*NH₃ → *NH₂ + *H on Mo(321) predosed with carbon to 9.0 atoms nm⁻², slab cell with a surface area of 1.11 nm² by rev-vdW-DF2 (remark: this method missed its lab check on clean surfaces' barriers; the surface itself rearranges; the search may have missed a lower arrangement of the layer; may include a further rebuilding of the surface; any barrier to entering the layer is left out) -> transition-state energy relative to the gas-phase reactant -0.42 eV
O loss from adsorbed MoO(NH₃) to give Mo(NH₃)* and O* on β-Mo₂N(001) with Mo/N termination by optB88-vdW//rev-vdW-DF2 (remark: the same calculation in rev-vdW-DF2 missed its lab check) -> reaction barrier measured from the adsorbed reactant 1.20 eV